DFT results

Task: estimate the DFT-r2SCAN result for an O atom (bonded to 2 In, 1 Ga and 1 Zn; 3.89 Å from the defect) at interstitial H (charge +1; as a hydroxyl; nearest metals Ga at 2.4 Å, In at 2.6 Å, In at 2.7 Å, In at 2.9 Å and In at 3.0 Å) in amorphous indium gallium zinc oxide with an atomic ratio of In:Ga:Zn = 1:2:1 (remark: not checked against measurements; a learned potential made the glass; without the cell's charged background, about 0.2 eV higher per unit of positive charge; with the core hole its sign may differ).
Answer: initial-state oxygen 1s core-electron binding energy minus its mean value in the film without defects -0.27 eV and initial-state O 1s core-level binding energy shift relative to the same atom in the defect-free structure -0.01 eV

Q: What does HSE06 + one-dimensional multiphonon theory give for a Pd_Ga center in GaN (spin-polarized, total moment 2 μB at charge state +1 and 3 μB at charge state 0) (remark: from an extrapolated curve; such values missed their lab check badly, and real capture can be far faster)?
A: The direct nonradiative multiphonon hole capture cross section at T = 300 K, initial charge state 0 is 1.7e-16 cm², the direct nonradiative multiphonon hole capture cross section at T = 150 K, initial charge state 0 is 2.5e-16 cm², the direct nonradiative multiphonon hole capture cross section at T = 450 K, initial charge state 0 is 1.4e-16 cm², the nonradiative hole capture coefficient at 300 K, direct multiphonon emission, for a centre initially in charge state 0 is 1.8e-09 cm³/s and the thermal activation energy of σ_p near 300 K, hole capture by the defect in charge state 0 is -0.01 eV.

Q: What does r2SCAN+rVV10 give for wurtzite Al0.83Sc0.17N with La on 12.5% of the cation sites (stress-free, one quasi-random Al34Sc8La6N48 cell, uniform polarization reversal through the layered hexagonal structure) (remark: not checked against measurements)?
A: The ΔE_sw (switching barrier) is 197.2 meV per formula unit, the relative energy of the reversed state (initial state = 0, dopants not redistributed) is 3.4 meV per formula unit and the half the switched polarization along c is 112.5 μC/cm2.

Q: What does r2SCAN-D4//ωB97X-D3(BJ) give for the gas-phase dissociative electron attachment e⁻ + GeH2Me → GeH2 + CH3⁻ (remark: not checked against measurements)?
A: The thermodynamic energy threshold E_thr at 0 K is 2.32 eV.

Task: estimate the r2SCAN+rVV10 result for NaCl-type Zn0.67Mg0.33O with Ge on 2.08% of cation sites, compensated by 2.08% cation-site vacancies (relaxed lattice parameters and positions (zero stress), one Zn30Mg16GeO48 SQS, no configurational averaging).
Answer: mean Zn charge state from Bader partitioning, positive for electron loss 1.33 e, mean Mg charge state from Bader partitioning, positive for electron loss 1.75 e, mean Ge charge state from Bader partitioning, positive for electron loss 2.47 e and mean O charge state from Bader partitioning, positive for electron loss -1.46 e

Task: estimate the harmonic transition-state theory on rev-vdW-DF2 result for the reaction RhCp(CO)2* → Rh(cyclo[CCHCHCHCH])(CO)2* + H* on Rh(111) precovered with 5.7 CO per nm² (A = 1.57 nm²) (remark: this method missed its lab check on clean surfaces' barriers; the barrier may be too high, as the path starts above the reactants' lowest state).
Answer: base-10 logarithm of the forward reaction rate constant in s⁻¹ at 200 °C 6.2, base-10 logarithm of the forward reaction rate constant in s⁻¹ at 300 °C 7.3, base-10 logarithm of the forward reaction rate constant in s⁻¹ at 400 °C 8.1, log10 of the reverse rate constant in s⁻¹ at 300 °C, per site at unit coverages 2.9 and log10 of the reactive sticking probability at 300 °C, assuming no blocking by the layer 0.0

Task: estimate the DFT-HSE06 result for the N_C–F_i complex in 4H-SiC in No. 186 (4H polytype, charge +1, spin 1/2, on the quasi-cubic site of C, about Cs symmetry, nucleus: Si with 1 N at 1.79 Å and 3 C at 1.86 to 1.88 Å, 1.79 Å from the atom with the most spin, mean of 2 alike) (remark: this charge is never the stable one; the isotropic part lacks core polarization).
Answer: ²⁹Si Fermi contact term 11.7 MHz and anisotropic part b of the silicon-29 hyperfine interaction (where A∥ = a + 2b) -0.96 MHz

Task: estimate the DFT-r2SCAN result for c-Ge (Fd-3m) at a substitutional In doping level of 6.8×10²⁰ cm⁻³ (atomic fraction 1.56%) (periodic charge-neutral doping, pristine r2SCAN lattice constants, SOC not included, using the L-valley conduction band edge) (remark: not checked against measurements).
Answer: ε_v − ε_F for the undoped host with a jellium background at matched hole concentration 0.327 eV